Calculated properties

As32 Be15 Pb1 Si16 in No. 82 / DFT (r2SCAN) / atomic volume: 19 Å3/atom
lead(II) oxalate in No. 2 / r²SCAN+rVV10 / theoretical density: 5.47 g/cm3 / ΔE vs. competing phases: 70 meV/atom / E_coh: 5.59 eV atom⁻¹
LaMgNi2 in Pnma / DFT (r2SCAN) / r²SCAN adsorption energy of H: -0.63 eV
Sr5La5CuNi4O20 in P1 / DFT (r2SCAN) (remark: the magnetic order is undecided) / magnetization M: 0.1 Bohr magnetons per atom
In1 K1 Te2(100) surface in No. 140 / DFT (r2SCAN) / surface formation energy: 0.2 J m⁻²
Hg4ZnTeSe4 in I-4m2 / r²SCAN+rVV10 / ΔH_f: -0.3 eV atom⁻¹
Mg1 Nb2 Ru3 in No. 123 / DFT (r2SCAN) / theoretical density: 9.08 g/cm3 / ΔE vs. competing phases: -17 meV/atom / E_coh: 5.94 eV atom⁻¹ / total density of states (TDOS) at E_F: 0.26 per eV per atom
zinc molybdenum oxide in No. 13 / r²SCAN+U / surface oxygen vacancy formation energy: 3.84 eV
LaGaAl in I41md / DFT (r2SCAN) / calculated E_g: 0.0 eV
Al16 Pd7 Sc6 in No. 225 / r²SCAN+rVV10 (remark: the magnetic order is undecided) / largest site-resolved magnetic moment: 0.28 μB / saturation magnetisation μ_0M_s: 0.08 T / magnitude of the spin polarisation P at the Fermi energy: 12 % / energy of the lowest non-ferromagnetic order relative to the ferromagnetic state: 0.0 meV per magnetic atom
Au2 O4 Zn1 in No. 141 / DFT-PBEsol / theoretical density: 8.79 g/cm3 / ΔE vs. competing phases: 99 meV/atom
Ba3 Cu4 Sb4(801̄) surface in No. 12 / DFT (r2SCAN) / workfunction: 3.4 eV
Sc4 Se3 Si1 in No. 139 / r²SCAN+rVV10 / theoretical density: 4.57 g/cm3 / ΔE vs. competing phases: 2 meV/atom / E_coh: 5.37 eV atom⁻¹ / total density of states (TDOS) at E_F: 0.40 per eV per atom
Bi1 Cu1 O2 in No. 11 / rev-vdW-DF2 / atomic volume: 16 Å3/atom
Co1 Si1 Ta1 in No. 62 / DFT (r2SCAN) (remark: −2.52 eV on another face) / r²SCAN adsorption energy of O: -1.477 eV
ordered Mg₀.₅Cd₀.₅Br₂(123) surface in No. 82 / DFT (r2SCAN) / surface formation energy: 0.2 J m⁻²
WSi in P4/nmm, (001) surface / BEEF-vdW, on RPBE's structures / E_ads of CO (BEEF-vdW): -0.59 eV
Fe3 Sc2 Si1(101̄0) surface in No. 194 / DFT (r2SCAN) / workfunction: 3.7 eV
rock-salt InN in Fm-3m / DFT (r2SCAN) / ΔH_f: 0.1 eV atom⁻¹; vs experimental value: InN (wurtzite, P63mc): formation enthalpy = -21 kJ/mol (298 K)
YRh3 in P63/mmc, (10-13) surface / r²SCAN+rVV10 / surface formation energy: 2.4 J m⁻²
N4 Sc1 Zr3 in No. 221 / r²SCAN+rVV10 / modulus of rigidity: 175 GPa / modulus of elasticity in tension: 427 GPa
CsTbW2O8 in C2/c / DFT (r2SCAN) (remark: 4f moments left out) / magnetization M: 0.0 Bohr magnetons per atom
O1 Sc3 Zn1 in No. 221 / r²SCAN+rVV10 / modulus of rigidity: 85 GPa / modulus of elasticity in tension: 204 GPa
Ge1 O5 P1 V1 in No. 2 / hybrid DFT (HSE06) (remark: the magnetic order is undecided) / magnetization M: 0.0 Bohr magnetons per atom
N2 O5 Zr4 in No. 108 / hybrid DFT (HSE06) / magnetization M: 0.0 Bohr magnetons per atom
Ba3 Bi4 O12 in No. 229 / DFT (r2SCAN) / bulk modulus B: 122 GPa
Hf4 N2 Zn1 in No. 166 / r²SCAN+rVV10 / modulus of rigidity: 107 GPa / modulus of elasticity in tension: 267 GPa
Ag4 K1 Te3 in No. 123 / DFT (r2SCAN) / magnetization M: 0.0 Bohr magnetons per atom
Ge1 Hg1 Li2 Se4 in No. 121 / r²SCAN+rVV10 / bulk modulus B: 39 GPa
Sc5 Se2(310) surface in No. 15 / DFT (r2SCAN) / surface formation energy: 1.0 J m⁻²
B36 Sc17 Ti1 in No. 166 / DFT (r2SCAN) / ΔH_f: -0.9 eV atom⁻¹
Au1 Pt2 in No. 164, Cᵢ defect / revTPSS / Δμ_tot of the cell upon incorporation of a single C atom: 0.00 μB